Within MACE-MPA-0 (machine-learned potential), Si3N (P6322, No. 182) is found to have a lowest optical-branch frequency at the BZ center (negative for an imaginary mode) of -359.9 cm⁻¹.

Mg2SnSiP4 (I-4) was studied in PET-OMat-S (machine-learned potential), where its lowest optical-branch frequency at the BZ center (negative for an imaginary mode) equals 104.0 cm⁻¹, its mean κ_lat (T = 300 K) equals 13.50 W/(m K), its κL perpendicular to c at 300 K equals 13.84 W/(m K), its κph ∥ c at 300 K equals 12.82 W/(m K) and its isotropic average of the lattice thermal conductivity tensor at 300 K in the absence of isotopic disorder equals 14.08 W/(m K).